| crystal | space group | system | method | remark | change in the relaxed work of separation per Se atom (its segregation energy from the crystal to the new surface, negative if it embrittles) [eV] | relative change in the relaxed work of separation (from the pure crystal's) [%] |
|---|---|---|---|---|---|---|
| Ru | P63/mmc, No. 194 | (0001) cleavage with Se replacing Ru atoms at the fracture plane, Se areal density 3.95 nm⁻², i.e. 1 per 4 in-plane primitive cells, uncharged cell, interlayer spacing 2.13 Å at the cut | PBEsol on rescaled r2SCAN geometries | the same calculation in r2SCAN missed its lab check | -2.67 | -27.9 |